Computed values

| compound | space group | case | theory | remark | charge-state transition level (2+/+) referenced to the VBM [eV] | charge-state transition level (2+/+) under the CBM [eV] | charge-state transition level (+/0) referenced to the VBM [eV] | charge-state transition level (+/0) under the CBM [eV] |
|---|---|---|---|---|---|---|---|---|
| RbVO8P2 | P21/c | v(O), reduced coordinates (0.04, 0.02, 0.9), position 4e | HSE06 | further charges may be stable | 0.36 | 3.13 | 2.22 | 1.27 |